First-principles data

r²SCAN gives an In atom (bonded to 5 O; 3.44 Å from the defect) at interstitial H (charge +1; as a hydroxyl; nearest metals In at 2.4 Å, In at 2.4 Å, Ga at 2.4 Å, Zn at 2.6 Å and Zn at 3.2 Å) in a-In–Ga–Zn–O with cation ratio In:Ga:Zn = 3:1:2 (remark: not checked against measurements; a learned potential made the glass; without the cell's charged background, about 0.2 eV higher per unit of positive charge; with the core hole its sign may differ) an In 1s binding energy shift in the initial-state approximation, relative to the In mean in the pristine film of 0.03 eV and an initial-state In 1s core-level shift (CLS) from the same atom's binding energy in the pristine structure of 0.04 eV. HSE06 gives interstitial O near the interface of SiO2 on 4H-SiC(1-100) (0.0 Å into the 4H-SiC from interface 2, bonded to 2 Si at charge +1, bonded to 2 Si at charge -2) (remark: one site in one model; one charge is only metastable; the defect moves or rebonds away from this site; this method missed its lab check) a thermodynamic charge-state transition energy (+1/0) measured from the valence band top of 4H-SiC of -0.09 eV, a +1/0 defect level measured down from the conduction-band bottom of 4H-SiC of 3.22 eV, an E_t − E_v (+1/0), a-SiO2 of 2.37 eV and a (+1/0) charge transition level below the CBM of amorphous SiO2 of 5.11 eV. optB86b-vdW on r2SCAN geometries gives Ga on Si's site in IrSi (Pnma) (rich limits set by the pure elements or spontaneous vacancies, ignoring other compounds) (remark: not checked against measurements) a solution energy of Ga under Ir-rich conditions, relative to bulk Ga of -0.49 eV and a solution energy of Ga under Si-rich conditions, relative to bulk Ga of 0.80 eV. optB88-vdW//rev-vdW-DF2 gives SiH2Cl2 adsorbate on Ni/Si-terminated NiSi(111) with a preadsorbed Me-amd density of 1.9 nm⁻² (1.54 nm² cell, Me-amd: N,N'-dimethylacetamidinate) (remark: the same calculation in rev-vdW-DF2 missed its lab check on clean surfaces; an adsorbed state may be short-lived; the search may have missed a lower arrangement of the layer) a binding energy to the surface (negative if bound) of -0.72 eV. harmonic transition-state theory on r2SCAN+rVV10//rev-vdW-DF2 predicts that CHCHCCHCHCHCCH* + O* -> CHCHCCHCHCHCC* + OH* on Rh (100) (remark: the same calculation in rev-vdW-DF2 missed its lab check on barriers) has a log10 of the site-normalized forward rate constant in s⁻¹ at unit coverages, 200 °C of -0.4, a log10 of the site-normalized forward rate constant in s⁻¹ at unit coverages, 300 °C of 1.9, a log10 of the site-normalized forward rate constant in s⁻¹ at unit coverages, 400 °C of 3.6 and a log10 k_b (s⁻¹ per site, unit coverages) at 300 °C of 3.3. r2SCAN+rVV10//rev-vdW-DF2 predicts that the reaction Co(tmeda)Cl2* → Co(tmeda)Cl* + Cl* on Co(0001) (tmeda: tetramethylethylenediamine) (remark: the same calculation in rev-vdW-DF2 missed its lab check; the path may not begin at the reactant's pose; it probably has a faster way to split; no saddle was found on the path; further bonds break past the saddle) has an apparent activation energy along the proposed path, relative to the reactant in the gas phase of -3.11 eV. HISS gives V_N defect in the interface region of Si3N4 on Si(001) (0.5 Å from interface 2 into the Si, bonded to 3 Si atoms) (remark: one site in one model; the carrier is trapped on other atoms nearby; its rebonding leaves an atom further out short of a bond; not converged with the cell's size; the same calculation in HSE06 missed its lab check) a trap energy E_T − E_V for the 0/-1 transition, referenced to the Si valence band of 0.75 eV. HSE06 gives the H_i-Ca_Hf associate in baddeleyite-type HfO2 (spin-polarized, total moment 0 μB at charge state +1 and 1 μB at charge state 0, not the lowest-energy structure but a metastable one at charge state 0) (remark: one charge is never the lowest (negative U); from an extrapolated curve; such values missed their lab check) an E_rel (q = +1, from the q = 0 geometry) of 2.91 eV. r2SCAN on r2SCAN+rVV10 geometries gives the adsorbed product of the step O-Hf(NEt2)3* + H2S → O-Hf(NEt2)2(SH)* + HNEt2 (earlier: Hf(NEt2)4 binds at O-H and loses NEt2 as HNEt2) on SiO2(101) (α-cristobalite, single SiOH: 4.9 nm⁻²) (coverage = 0.61/nm2) (remark: the product may have lower forms) an adsorbate-induced VL shift vs. the surface before adsorption of -0.19 eV. PBEsol gives the band of the W-C stretch of C bonded to O and W (mixed with the skeletal bend at C bonded to O and Ru; 2 modes per cell) at the reacting site after the step W(CO)5* → W(CO)4* + CO* (earlier: W(CO)6 dissociates at its bond to CO) on bare Ru(0001) (1.0 nm² cell) (remark: such values missed their lab check in r2SCAN+rVV10; the product may have lower forms) an intensity-weighted average harmonic wavenumber of 432 1/cm. r2SCAN with HSE06 band edges gives the point defect W_i in β-MoSi2 (optimal growth conditions for doping, W at -0.25 eV on a chemical-potential scale where the pure element is 0) (remark: an unsure finite-size correction; not converged with the cell's size; a lower state may be missing; the guest may have taken a host atom's site; not checked against measurements) an E_f(q = -2, E_F = E_VBM) of 9.99 eV. HSE06-D3(BJ)//r2SCAN+rVV10 predicts that the etch reaction GaF3(s) + 3 CH3SH(g) → Ga(SCH3)3(g) + 3 HF(g) of GaF3 bulk (R-3c) (remark: only r2SCAN+rVV10 has a lab check's verdict) has an overall reaction energy per atom removed of 1.83 eV. RPBE//r2SCAN+rVV10 gives the reaction CH3* + H* → CH4(g) (recombinative desorption) at two top atoms that face each other across a trough (In-CH3 and As-H) on otherwise clean (110)-oriented InAs surface (lateral cell area of 1.57 nm²) (remark: r2SCAN+rVV10 missed its lab check on barriers) an activation energy of 1.01 eV and a reverse barrier from the adsorbed products of 2.09 eV. HISS predicts that Sb on Y's site in cubic Y2O3 (Ia-3) (on the Y site with 6 O neighbours at a mean 2.28 Å, net spin 0 μB at charge +2 and 1 μB at charge +1) (remark: one charge is never the lowest (negative U); this method missed its lab check) has an E(+2/+1) - E_VBM of 4.47 eV and an E_CBM - E(+2/+1) of 1.95 eV. HSE06 ΔSCF on r2SCAN geometries predicts that the Se_As-N_As associate in zinc-blende GaAs (charge +1, atom: N with 4 Ga at 2.03 to 2.09 Å, part of the defect) (remark: such values missed their lab check; one k-point can split like atoms by about 0.3 eV) has a N 1s core-level binding energy shift relative to substitutional N on the As site in charge state 0 of 0.29 eV. r²SCAN gives a Zn atom (bonded to 5 O; 3.57 Å from the defect) at an O vacancy holding two H (charge 0; as two H on metals; the missing O was bonded to 4 Zn; nearest metals Zn at 1.9 Å, Zn at 1.9 Å, Zn at 1.9 Å, Zn at 2.2 Å and Ga at 3.5 Å) in a-In–Ga–Zn–O with cation ratio In:Ga:Zn = 5:1:6 (remark: not checked against measurements; a learned potential made the glass; with the core hole its sign may differ) a Zn 1s binding energy shift in the initial-state approximation, relative to the Zn mean in the pristine film of 0.07 eV and an initial-state Zn 1s core-level shift (CLS) from the same atom's binding energy in the pristine structure of -0.01 eV. optB88-vdW//rev-vdW-DF2 gives MoOF4* dissociation to MoOF3* + F* at the (321) surface of molybdenum (remark: the same calculation in rev-vdW-DF2 missed its lab check; it probably has a faster way to split; no saddle, as the path falls straight to the products; further bonds break past the saddle) a barrier along the proposed path, relative to the adsorbed reactant of 0.02 eV and an apparent activation energy along the proposed path, relative to the reactant in the gas phase of -4.44 eV. DD-r2SCAN gives P on O's site in wurtzite ZnO (P63mc) (net spin 1 μB at charge +2 and 0 μB at charge +1) (remark: one charge is never the lowest (negative U); such values missed their lab check) an E_rel (q = +2, from the q = +1 geometry) of 0.94 eV, a Huang–Rhys factor for lattice relaxation after the charge-state change +1 → +2, evaluated in charge state +2 of 51, an effective harmonic phonon energy of the q = +2 potential energy curve in the +2/+1 configuration coordinate diagram of 15 meV, an E_rel (q = +1, from the q = +2 geometry) of 0.92 eV, a Huang–Rhys factor for lattice relaxation after the charge-state change +2 → +1, evaluated in charge state +1 of 50 and an effective harmonic phonon energy of the q = +1 potential energy curve in the +2/+1 configuration coordinate diagram of 15 meV. PBEsol + Landauer transport gives Ag-for-Cu substitution at the (211) twin boundary in θ-CuAl2 (1.36 at/nm² of solute) (remark: the same calculation in r2SCAN missed its lab check on pure metals' clean boundaries; may include another fault beside the boundary; may not be converged) a ΔRA relative to the clean boundary of 0.004 fΩ m², an area-normalized resistance of 0.870 fΩ m², an average electron reflection coefficient of 46.2 % and an area-normalised Landauer conductance, G/A of 0.5307 ×10¹⁵ S/m². PBEsol gives the fcc Rh(111) / Ti-terminated C49 TiSi2(010) junction (stacking from bottom to top, 12:6 coincidence cell, strain ≤ 1.8%, close-packed rows rotated by 14° from one crystal to the next) (remark: the same calculation in r2SCAN missed its lab check; an idealized interface) a Rh/TiSi2 work of adhesion, Rh lower and TiSi2 upper of 4.51 J/m2. harmonic transition-state theory on RPBE//rev-vdW-DF2 gives the surface reaction SiH3SiHSiH3* → SiH3SiH* + SiH3* on the Si termination of HfSi(210) indexed with b < c < a (remark: an adsorbate has partly split) a log10 k_b (s⁻¹ per site, unit coverages) at 300 °C of 7.0. ωB97X-D3(BJ) gives the vapor-phase conversion of GeH4 and SiH2I2 into GeH3I and SiH3I by exchange of ligands a reacting Ge-H bond length in reactant 1 of 1.53 Å, a Mayer bond order of the reacting Ge-H bond in the first reactant of 0.96, a Ge Hirshfeld charge (first reactant) of 0.24 e, a length of the silicon–iodine bond that reacts in the second reactant of 2.41 Å, a Si-I Mayer BO (reacting bond, reactant 2) of 1.18 and a Hirshfeld charge on Si in the second reactant of 0.24 e. r2SCAN-D4/SMD//B3LYP-D4 predicts that the reaction in water of the OH⁻ anion with the silicon nitride model compound Si(NH2)3-NH2 to break the Si–N bond (extra explicit waters: 4, etchant: 1 M, mechanism: associative) (remark: this method missed its lab check; ωB97M-V's Si-N barriers are far below those from measured etch rates) has an effective activation Gibbs energy at 25 °C (maximum rise above the lowest preceding minimum, reactants included) of 56.8 kJ/mol and a lg(k/s⁻¹) per bond from Eyring theory at 25 °C and c(etchant) = 1 mol/L of 2.8. LAK on r2SCAN geometries predicts that an O atom (bonded to 3 In and 1 Zn; 2.97 Å from the defect) at an O vacancy with one H 4.0 Å away (charge -1; as H on metal; the missing O was bonded to 2 In and 2 Zn; the metals nearest to the vacant site are Ga at 1.6 Å, In at 1.6 Å, Zn at 2.1 Å, Ga at 3.2 Å and Zn at 3.4 Å) in a-In–Ga–Zn–O with cation ratio In:Ga:Zn = 3:1:1 (remark: such values missed their lab check; a learned potential made the glass; it may ionize in a larger cell; metals trap two of the electrons, and in HSE06 such forms are almost never as stable as charge +1) has a C_Q (e²qQ/h) of ¹⁷O of 2.63 MHz.